DFT results

BaRuP (P4/nmm); vdW-DF3-opt2; density of electronic states g(E) within roughly 0.2 eV on either side of the Fermi level: 0.622 states/eV per atom
Sr2NiGe (11-20) surface (R3m), 4.2 Å film; HSE06 hybrid DFT; density of electronic states g(E) within roughly 0.2 eV on either side of the Fermi level: 0.835 states/eV per atom
Pd2Bi (P-62m), (10-10) surface, 6.7 Å film; r2SCAN+SOC; density of electronic states g(E) within roughly 0.2 eV on either side of the Fermi level: 0.533 states/eV per atom
Co4Pt3 (I4/mmm); DFT (PBEsol); density of electronic states g(E) within roughly 0.2 eV on either side of the Fermi level: 0.933 states/eV per atom; spin polarization P close to the Fermi level: -50.91 %; maximum local spin moment: 1.837 μB
Mg2Sn5 (P4/mbm), (100) surface, 15.6 Å film; WC; density of electronic states g(E) within roughly 0.2 eV on either side of the Fermi level: 0.433 states/eV per atom
HfCo2Al5 (I4/mmm); N12; density of electronic states g(E) within roughly 0.2 eV on either side of the Fermi level: 0.476 states/eV per atom
Nb6Cu7 (R-3m), (10-11) surface, 12.6 Å film; HSE06 hybrid DFT; density of electronic states g(E) within roughly 0.2 eV on either side of the Fermi level: 0.683 states/eV per atom
Sr3Mg2Al4 (1 1 0) surface (C2/m), 8.8 Å film; BEEF-vdW; density of electronic states g(E) within roughly 0.2 eV on either side of the Fermi level: 0.587 states/eV per atom